DFT results

Crystal	Space group	Method	Voigt–Reuss–Hill shear modulus [GPa]	Young's modulus E in the Hill approximation [GPa]	Frequency of the highest optical mode at Γ in the computed cell [cm^-1]	Energy relative to the composition-weighted average of VB and MoB in their Pnma forms [meV per atom]	ν_VRH	vL (polycrystal) [km s⁻¹]
VMoB₂	Pmc2₁, no. 26	SevenNet-0 (machine-learned potential)	88.04	239.6	645.0	30.68	0.361	7.531